[RPBE] Cu self-diffusion in bulk fcc Cu (remark: the same calculation in r2SCAN missed its lab check): migration barrier of the Cu vacancy = 0.69 eV, migration barrier of the Cu self-interstitial = 0.12 eV
[PBEsol] Cu self-diffusion along the coincidence interface of Cu(111) with Si-terminated 3C-SiC(111), 13:9 surface unit cells, twist angle 13.9°, in-plane strain in SiC of -1.4% and -1.4% (remark: the same calculation in r2SCAN missed its lab check; an idealized interface): migration activation energy of Cu monovacancies along [-101] = 0.67 eV, migration activation energy of Cu monovacancies along [1-21] = 0.67 eV, Em of the Cu self-interstitial along [-101] = 0.67 eV, Em of the Cu self-interstitial along [1-21] = 0.67 eV
[r2SCAN] Cu self-diffusion along the coincidence interface of Cu(111) with O-terminated α-quartz SiO2(0001), 4:1 surface unit cells, twist angle 0°, in-plane strain in SiO2 of 2.8% and 2.8% (remark: this method missed its lab check; an idealized interface): migration activation energy of Cu monovacancies along [-101] = 0.89 eV, migration activation energy of Cu monovacancies along [1-21] = 0.89 eV
[r2SCAN] Cu self-diffusion along the coincidence interface of Cu(111) with Mo(110), heterointerface cell of 10:8 surface cells at 5.3°, Mo lattice strained to fit by 0.3% and -1.7% (remark: this method missed its lab check; an idealized interface): migration activation energy of Cu monovacancies along [-101] = 0.57 eV, migration activation energy of Cu monovacancies along [1-21] = 0.76 eV, Em of the Cu self-interstitial along [-101] = 0.51 eV, Em of the Cu self-interstitial along [1-21] = 0.52 eV